Calculations on an In atom (neighbours O at 1.98, 2.06 and 2.09 Å; H at 1.90 Å; nearest metal Zn at 3.31 Å; 1.9 Å from the defect) at an O vacancy holding one H (charge 0; as H on metal; the missing O was bonded to 2 In, 1 Ga and 1 Zn; nearest metals Zn at 1.7 Å, Ga at 1.9 Å, In at 2.3 Å, In at 2.6 Å and In at 3.9 Å) in low-density amorphous InGaZnO4 (5.24 g/cm³) with LAK on r2SCAN geometries (remark: not checked against measurements; a learned potential made the glass; the isotropic part lacks core polarization; this form is never the stable one in HSE06) yield an a_iso(¹¹⁵In) of 440 MHz, a ¹¹⁵In HFCC (smallest-magnitude principal component) of 406 MHz, a principal hyperfine parameter A_ii of ¹¹⁵In (second largest in magnitude) of 408 MHz and a strongest principal hyperfine coupling to the indium-115 nucleus of 506 MHz.